Relaxed structures from a DFT study of the reaction P (adatom) + Sb (top layer) → P (top layer) + Sb (adatom) (incorporation of an adatom) on clean GaSb(110)

They can include metastable forms and reference structures, such as a clean host or a free molecule. Learned potentials proposed many of the starting structures, and made any amorphous part.

A slab (Ga30H12PSb30, net moment 1 μB), relaxed in r2SCAN+rVV10 with the first 24 atoms held:
73
Lattice="12.9505 0 0 0 12.2098 0 0 0 25" pbc="T T F"
H 2.158 3.586 6
H 6.475 3.586 6
H 10.792 3.586 6
H 2.158 9.691 6
H 6.475 9.691 6
H 10.792 9.691 6
H 0 0.906 6.123
H 4.317 0.906 6.123
H 8.634 0.906 6.123
H 0 7.011 6.123
H 4.317 7.011 6.123
H 8.634 7.011 6.123
Ga 0 0 7.404
Ga 4.317 0 7.404
Ga 8.634 0 7.404
Sb 2.158 4.579 7.404
Sb 6.475 4.579 7.404
Sb 10.792 4.579 7.404
Ga 0 6.105 7.404
Ga 4.317 6.105 7.404
Ga 8.634 6.105 7.404
Sb 2.158 10.684 7.404
Sb 6.475 10.684 7.404
Sb 10.792 10.684 7.404
Ga 2.158 2.964 9.498
Ga 6.476 2.979 9.523
Ga 10.791 2.979 9.523
Ga 2.158 9.073 9.516
Ga 6.478 9.07 9.516
Ga 10.789 9.07 9.516
Sb 4.323 1.448 9.574
Sb 12.945 1.448 9.574
Sb 8.634 1.455 9.573
Sb 0.001 7.546 9.58
Sb 4.316 7.546 9.58
Sb 8.634 7.541 9.582
Sb 2.158 4.47 11.677
Sb 6.47 4.477 11.719
Sb 10.797 4.477 11.719
Ga -0.001 6.017 11.724
Ga 4.318 6.017 11.724
Ga 8.634 6.005 11.722
Sb 2.158 10.598 11.696
Sb 6.496 10.577 11.705
Sb 10.771 10.577 11.705
Ga 4.335 12.1 11.69
Ga 8.634 12.138 11.708
Ga 12.932 12.1 11.69
Ga 2.158 2.785 13.748
Sb 0.002 7.596 13.838
Sb 4.315 7.596 13.838
Sb 4.381 1.404 13.869
Sb 12.886 1.404 13.869
Sb 8.634 1.469 13.871
Sb 8.634 7.541 13.879
Ga 2.159 9.123 13.907
Ga 6.484 9.103 13.93
Ga 10.784 9.103 13.93
Ga 6.485 3.035 13.965
Ga 10.782 3.035 13.964
P 2.159 4.597 15.289
Ga 8.634 11.664 15.539
Ga 8.634 5.55 15.604
Ga 4.326 11.615 15.556
Ga 12.941 11.615 15.556
Ga 0.08 5.74 15.674
Ga 4.237 5.74 15.675
Sb 6.392 4.283 16.313
Sb 10.875 4.283 16.313
Sb 2.158 10.332 16.294
Sb 6.495 10.346 16.301
Sb 10.772 10.345 16.301
Sb 2.158 5.767 17.524

A slab (Ga30H12PSb30, net moment 1 μB), relaxed in r2SCAN+rVV10 with the first 24 atoms held:
73
Lattice="12.9505 0 0 0 12.2098 0 0 0 25" pbc="T T F"
H 2.158 3.586 6
H 6.475 3.586 6
H 10.792 3.586 6
H 2.158 9.691 6
H 6.475 9.691 6
H 10.792 9.691 6
H 0 0.906 6.123
H 4.317 0.906 6.123
H 8.634 0.906 6.123
H 0 7.011 6.123
H 4.317 7.011 6.123
H 8.634 7.011 6.123
Ga 0 0 7.404
Ga 4.317 0 7.404
Ga 8.634 0 7.404
Sb 2.158 4.579 7.404
Sb 6.475 4.579 7.404
Sb 10.792 4.579 7.404
Ga 0 6.105 7.404
Ga 4.317 6.105 7.404
Ga 8.634 6.105 7.404
Sb 2.158 10.684 7.404
Sb 6.475 10.684 7.404
Sb 10.792 10.684 7.404
Ga 2.158 2.96 9.507
Ga 6.49 2.973 9.524
Ga 10.778 2.973 9.524
Ga 2.159 9.065 9.489
Ga 6.485 9.085 9.53
Ga 10.782 9.085 9.53
Sb 8.634 1.435 9.586
Sb 4.331 1.458 9.571
Sb 12.937 1.459 9.571
Sb 8.634 7.532 9.598
Sb 4.326 7.552 9.566
Sb 12.941 7.552 9.566
Sb 2.158 10.665 11.603
Sb 6.474 4.426 11.746
Sb 10.793 4.426 11.746
Sb 2.158 4.452 11.69
Ga 4.333 5.964 11.654
Ga 8.634 5.969 11.728
Ga 12.934 5.964 11.654
Sb 6.483 10.602 11.728
Sb 10.785 10.602 11.728
Ga 4.336 12.159 11.722
Ga 12.931 12.159 11.722
Ga 8.634 12.164 11.769
Ga 2.158 9.03 13.639
Sb 0.013 7.508 13.759
Sb 4.304 7.509 13.759
Sb 0.033 1.454 13.929
Sb 4.285 1.454 13.929
Sb 8.634 1.521 13.945
Sb 8.634 7.529 13.865
Ga 6.458 9.045 13.894
Ga 10.81 9.045 13.894
Ga 2.159 3.094 13.998
Ga 6.437 3.058 14.075
Ga 10.831 3.058 14.076
Ga 4.439 11.581 15.54
Ga 12.828 11.582 15.54
Ga 8.634 11.65 15.53
Ga 8.634 5.588 15.652
Ga 0.286 5.817 15.772
Ga 4.032 5.816 15.77
P 2.159 4.365 15.965
Sb 2.158 10.245 16.037
Sb 6.533 10.257 16.3
Sb 10.735 10.257 16.3
Sb 6.327 4.446 16.359
Sb 10.941 4.445 16.36
Sb 2.158 7.489 17.141

A slab (Ga30H12PSb30, net moment 1 μB), relaxed in r2SCAN+rVV10 with the first 24 atoms held:
73
Lattice="12.9505 0 0 0 12.2098 0 0 0 25" pbc="T T F"
H 2.158 3.586 6
H 6.475 3.586 6
H 10.792 3.586 6
H 2.158 9.691 6
H 6.475 9.691 6
H 10.792 9.691 6
H 0 0.906 6.123
H 4.317 0.906 6.123
H 8.634 0.906 6.123
H 0 7.011 6.123
H 4.317 7.011 6.123
H 8.634 7.011 6.123
Ga 0 0 7.404
Ga 4.317 0 7.404
Ga 8.634 0 7.404
Sb 2.158 4.579 7.404
Sb 6.475 4.579 7.404
Sb 10.792 4.579 7.404
Ga 0 6.105 7.404
Ga 4.317 6.105 7.404
Ga 8.634 6.105 7.404
Sb 2.158 10.684 7.404
Sb 6.475 10.684 7.404
Sb 10.792 10.684 7.404
Ga 2.158 2.969 9.507
Ga 6.49 2.98 9.522
Ga 10.777 2.98 9.522
Ga 2.158 9.052 9.488
Ga 6.483 9.081 9.532
Ga 10.784 9.081 9.533
Sb 8.634 1.429 9.592
Sb 4.329 1.462 9.559
Sb 12.938 1.461 9.559
Sb 4.328 7.549 9.577
Sb 8.634 7.539 9.593
Sb 12.939 7.549 9.577
Sb 2.159 10.644 11.6
Sb 2.158 4.484 11.683
Sb 6.48 4.465 11.729
Sb 10.787 4.465 11.729
Ga 4.325 6.011 11.709
Ga 12.942 6.011 11.709
Sb 6.47 10.561 11.747
Sb 10.798 10.56 11.748
Ga 4.343 12.13 11.674
Ga 8.634 12.093 11.732
Ga 12.924 12.13 11.675
Ga 8.634 6.023 11.755
Ga 2.16 9.133 13.733
Sb 0.034 1.404 13.84
Sb 4.281 1.404 13.839
Sb 8.633 1.431 13.883
Ga 6.447 2.94 13.93
Ga 10.818 2.939 13.931
Ga 2.158 3.003 13.898
Sb 0.022 7.568 13.869
Sb 4.296 7.567 13.868
Sb 8.634 7.591 13.916
Ga 6.456 9.135 14.03
Ga 10.811 9.134 14.032
Ga 0.157 5.458 15.437
Ga 4.162 5.458 15.438
Ga 8.634 5.532 15.546
Ga 8.634 11.684 15.637
Ga 0.062 11.822 15.787
Ga 4.252 11.825 15.789
P 2.159 4.301 15.893
Sb 2.154 10.094 16.248
Sb 6.395 4.253 16.251
Sb 10.874 4.254 16.251
Sb 6.426 10.429 16.379
Sb 10.838 10.427 16.383
Sb 2.158 0.657 17.23

A slab (Ga30H12PSb30, net moment 1 μB), relaxed in r2SCAN+rVV10 with the first 24 atoms held:
73
Lattice="12.9505 0 0 0 12.2098 0 0 0 25" pbc="T T F"
H 2.158 3.586 6
H 6.475 3.586 6
H 10.792 3.586 6
H 2.158 9.691 6
H 6.475 9.691 6
H 10.792 9.691 6
H 0 0.906 6.123
H 4.317 0.906 6.123
H 8.634 0.906 6.123
H 0 7.011 6.123
H 4.317 7.011 6.123
H 8.634 7.011 6.123
Ga 0 0 7.404
Ga 4.317 0 7.404
Ga 8.634 0 7.404
Sb 2.158 4.579 7.404
Sb 6.475 4.579 7.404
Sb 10.792 4.579 7.404
Ga 0 6.105 7.404
Ga 4.317 6.105 7.404
Ga 8.634 6.105 7.404
Sb 2.158 10.684 7.404
Sb 6.475 10.684 7.404
Sb 10.792 10.684 7.404
Ga 2.158 2.95 9.498
Ga 6.484 2.968 9.525
Ga 10.783 2.969 9.525
Ga 2.158 9.081 9.516
Ga 6.482 9.089 9.526
Ga 10.785 9.089 9.526
Sb 4.326 1.442 9.581
Sb 8.634 1.428 9.589
Sb 12.942 1.442 9.581
Sb 8.634 7.547 9.588
Sb 4.325 7.566 9.556
Sb 12.942 7.566 9.556
Sb 2.158 4.523 11.631
Sb 6.476 4.458 11.726
Sb 10.791 4.458 11.726
Ga 4.344 6.015 11.66
Ga 8.633 5.995 11.718
Ga 12.924 6.015 11.66
Sb 2.158 10.595 11.701
Sb 6.47 10.573 11.738
Sb 10.796 10.573 11.738
Ga 0 12.129 11.728
Ga 4.317 12.129 11.728
Ga 8.633 12.113 11.741
Ga 2.159 3.065 13.828
Sb 0.019 7.498 13.817
Sb 4.297 7.497 13.817
Sb 0.012 1.48 13.893
Sb 4.305 1.48 13.893
Sb 8.633 1.474 13.888
Sb 8.633 7.528 13.878
Ga 6.453 9.046 13.942
Ga 10.814 9.046 13.942
Ga 2.158 9.056 13.87
Ga 6.472 3.024 13.993
Ga 10.796 3.024 13.993
Ga 0.001 11.636 15.531
Ga 4.316 11.635 15.531
Ga 8.633 11.644 15.524
Ga 8.633 5.56 15.625
Ga 0.128 5.621 15.669
Ga 4.188 5.621 15.669
P 2.158 4.255 15.936
Sb 2.158 10.297 16.244
Sb 6.404 4.285 16.347
Sb 10.863 4.286 16.346
Sb 6.473 10.348 16.28
Sb 10.793 10.348 16.28
Sb 2.159 6.588 17.23

A slab (Ga30H12PSb30, net moment 1 μB), relaxed in r2SCAN+rVV10 with the first 24 atoms held:
73
Lattice="12.9505 0 0 0 12.2098 0 0 0 25" pbc="T T F"
H 2.158 3.586 6
H 6.475 3.586 6
H 10.792 3.586 6
H 2.158 9.691 6
H 6.475 9.691 6
H 10.792 9.691 6
H 0 0.906 6.123
H 4.317 0.906 6.123
H 8.634 0.906 6.123
H 0 7.011 6.123
H 4.317 7.011 6.123
H 8.634 7.011 6.123
Ga 0 0 7.404
Ga 4.317 0 7.404
Ga 8.634 0 7.404
Sb 2.158 4.579 7.404
Sb 6.475 4.579 7.404
Sb 10.792 4.579 7.404
Ga 0 6.105 7.404
Ga 4.317 6.105 7.404
Ga 8.634 6.105 7.404
Sb 2.158 10.684 7.404
Sb 6.475 10.684 7.404
Sb 10.792 10.684 7.404
Ga 2.158 2.958 9.489
Ga 6.494 2.977 9.528
Ga 10.773 2.977 9.528
Ga 2.158 9.064 9.507
Ga 6.489 9.084 9.529
Ga 10.778 9.084 9.529
Sb 4.329 1.447 9.564
Sb 8.633 1.411 9.606
Sb 12.938 1.447 9.564
Sb 8.633 7.548 9.587
Sb 4.333 7.568 9.568
Sb 12.935 7.568 9.568
Sb 2.158 4.573 11.592
Ga 4.335 12.061 11.645
Ga 12.933 12.061 11.644
Sb 6.495 4.511 11.712
Sb 10.772 4.511 11.712
Ga 4.344 6.056 11.714
Ga 12.922 6.056 11.714
Sb 2.158 10.556 11.692
Ga 8.633 12.054 11.742
Ga 8.633 6.089 11.783
Sb 6.466 10.513 11.771
Sb 10.8 10.513 11.771
Sb 0.013 1.433 13.72
Sb 4.304 1.434 13.721
Ga 2.158 2.967 13.653
Sb 8.634 1.434 13.855
Ga 6.462 2.951 13.865
Ga 10.806 2.951 13.865
Sb 0.043 7.508 13.95
Sb 4.272 7.507 13.95
Sb 8.633 7.632 13.988
Ga 2.158 9.141 13.955
Ga 6.415 9.158 14.129
Ga 10.851 9.16 14.13
Ga 0.07 5.34 15.496
Ga 4.244 5.339 15.496
Ga 8.632 5.522 15.559
Ga 8.634 11.716 15.647
P 2.157 4.119 15.773
Ga 0.183 12.094 15.827
Ga 4.134 12.091 15.825
Sb 6.455 4.132 16.274
Sb 10.81 4.132 16.273
Sb 2.158 10.384 16.298
Sb 6.351 10.621 16.387
Sb 10.917 10.623 16.387
Sb 2.158 1.717 17.028

A slab (Ga30H12PSb30, net moment 1 μB), relaxed in r2SCAN+rVV10 with the first 24 atoms held:
73
Lattice="12.9505 0 0 0 12.2098 0 0 0 25" pbc="T T F"
H 2.158 3.586 6
H 6.475 3.586 6
H 10.792 3.586 6
H 2.158 9.691 6
H 6.475 9.691 6
H 10.792 9.691 6
H 0 0.906 6.123
H 4.317 0.906 6.123
H 8.634 0.906 6.123
H 0 7.011 6.123
H 4.317 7.011 6.123
H 8.634 7.011 6.123
Ga 0 0 7.404
Ga 4.317 0 7.404
Ga 8.634 0 7.404
Sb 2.158 4.579 7.404
Sb 6.475 4.579 7.404
Sb 10.792 4.579 7.404
Ga 0 6.105 7.404
Ga 4.317 6.105 7.404
Ga 8.634 6.105 7.404
Sb 2.158 10.684 7.404
Sb 6.475 10.684 7.404
Sb 10.792 10.684 7.404
Ga 2.165 2.965 9.508
Ga 6.476 2.968 9.52
Ga 10.793 2.959 9.514
Ga 2.162 9.085 9.521
Ga 6.466 9.089 9.53
Ga 10.791 9.082 9.516
Sb 0.006 1.443 9.572
Sb 4.321 1.437 9.584
Sb 8.629 1.434 9.587
Sb 0.002 7.561 9.569
Sb 4.314 7.554 9.577
Sb 8.629 7.565 9.56
Sb 2.158 4.463 11.692
Sb 6.478 4.506 11.689
Sb 10.808 4.474 11.692
Ga 0.014 6.014 11.689
Ga 4.301 6.019 11.709
Ga 8.655 5.999 11.655
Sb 2.164 10.586 11.717
Sb 10.793 10.594 11.7
Ga 0.005 12.117 11.703
Ga 4.317 12.137 11.745
Ga 8.614 12.109 11.73
Sb 6.455 10.557 11.751
Sb 8.668 7.514 13.794
Sb 0.004 7.559 13.842
Sb 12.938 1.45 13.856
Sb 4.34 1.52 13.888
Sb 8.636 1.485 13.864
Ga 2.125 3.013 13.944
Ga 10.799 3.019 13.926
Ga 6.519 3.093 13.941
Sb 4.292 7.498 13.904
Ga 2.172 9.092 13.929
Ga 10.788 9.098 13.901
Ga 6.493 9.026 13.967
Ga 0.024 5.479 15.42
Ga 3.929 5.401 15.461
Ga 0.002 11.648 15.526
Ga 4.323 11.679 15.52
Ga 8.644 11.666 15.52
P 1.956 4.301 15.932
Ga 8.917 5.976 15.91
Sb 10.841 4.235 16.3
Sb 2.171 10.374 16.277
Sb 6.484 10.368 16.277
Sb 10.79 10.35 16.265
Sb 6 4.076 16.395
Sb 6.945 6.535 17.463

A slab (Ga30H12PSb30, net moment 1 μB), relaxed in r2SCAN+rVV10 with the first 24 atoms held:
73
Lattice="12.9505 0 0 0 12.2098 0 0 0 25" pbc="T T F"
H 2.158 3.586 6
H 6.475 3.586 6
H 10.792 3.586 6
H 2.158 9.691 6
H 6.475 9.691 6
H 10.792 9.691 6
H 0 0.906 6.123
H 4.317 0.906 6.123
H 8.634 0.906 6.123
H 0 7.011 6.123
H 4.317 7.011 6.123
H 8.634 7.011 6.123
Ga 0 0 7.404
Ga 4.317 0 7.404
Ga 8.634 0 7.404
Sb 2.158 4.579 7.404
Sb 6.475 4.579 7.404
Sb 10.792 4.579 7.404
Ga 0 6.105 7.404
Ga 4.317 6.105 7.404
Ga 8.634 6.105 7.404
Sb 2.158 10.684 7.404
Sb 6.475 10.684 7.404
Sb 10.792 10.684 7.404
Ga 2.163 2.953 9.504
Ga 6.484 2.971 9.524
Ga 10.785 2.965 9.518
Sb 12.944 7.572 9.547
Ga 2.16 9.078 9.51
Ga 6.479 9.091 9.529
Ga 10.783 9.09 9.53
Sb 4.329 1.442 9.574
Sb 8.634 1.428 9.591
Sb 12.942 1.441 9.58
Sb 4.324 7.56 9.571
Sb 8.63 7.553 9.583
Ga 0.019 6.006 11.632
Sb 2.169 4.479 11.666
Sb 6.474 4.469 11.72
Sb 10.799 4.504 11.685
Ga 4.323 6.016 11.695
Ga 8.623 6.015 11.718
Sb 2.153 10.605 11.68
Sb 6.47 10.572 11.742
Ga 4.315 12.123 11.71
Ga 8.639 12.11 11.744
Ga 12.938 12.126 11.726
Sb 10.791 10.552 11.756
Sb 0.045 7.504 13.777
Sb 0.027 1.494 13.87
Sb 4.289 1.469 13.857
Sb 8.68 1.503 13.871
Ga 6.464 2.976 13.943
Ga 2.162 3.076 13.927
Ga 10.855 3.083 13.931
Sb 8.626 7.503 13.91
Sb 4.279 7.552 13.854
Ga 2.142 9.118 13.875
Ga 10.823 9.026 13.979
Ga 6.475 9.065 13.963
Ga 4.09 5.473 15.434
Ga 0.013 11.673 15.524
Ga 4.313 11.659 15.519
Ga 8.649 11.677 15.517
Ga 8.358 5.478 15.569
Ga 0.425 5.838 15.776
P 2.154 4.308 15.955
Sb 6.207 4.217 16.308
Sb 2.155 10.347 16.251
Sb 6.484 10.393 16.282
Sb 10.809 10.373 16.285
Sb 10.397 4.032 16.4
Sb 11.553 6.365 17.508
